DFT results

Crystal & Space group & System & Functional & Remark & Calculated smallest valence-to-conduction band gap at the same k-point [eV] & expt. \\
\hline
C3H9Br2IO & C2/c & - & PBEsol0 & doubtful: the k-points may have missed a band edge, or a crossing of bands & 4.111 & - \\
hexagonal ZnTe & P6422 & at 8 GPa & TPSSh & - & 1.796 & ZnTe (F-43m) at ambient pressure: band gap = 2.26 eV (298 K) \\